DFT results

## tetragonal Ir2In5 (space group No. 139)
r2SCAN meta-GGA results
computed bandgap energy: 0.00 eV

## orthorhombic MgB4C2N2 (space group No. 26)
r2SCAN meta-GGA results
crystallographic density D_x: 2.24 g/cm^3
E_coh: 6.37 eV atom⁻¹

## LiVF3 (space group R32)
r2SCAN+rVV10 results
E_f: -3.08 eV atom⁻¹

## AuAlS2 (space group R-3m)
r2SCAN meta-GGA results
crystallographic density D_x: 6.17 g/cm^3
formation energy with respect to competing phases: -38 meV per atom
E_coh: 4.09 eV atom⁻¹

## monoclinic CsK2Lu3O6 (space group No. 12)
HSE06 hybrid DFT results
computed bandgap energy: 4.64 eV

## trigonal Pd(BF4)F3 (space group No. 156)
r2SCAN meta-GGA results
net magnetization: 0.00 Bohr magnetons per atom

## monoclinic Sc2CoGe2 (space group No. 12)
r2SCAN meta-GGA results
E_f: -0.76 eV atom⁻¹

## monoclinic K2NaSbS3 (space group No. 9)
DFT (PBE) results
crystallographic density D_x: 2.61 g/cm^3
E_coh: 3.04 eV atom⁻¹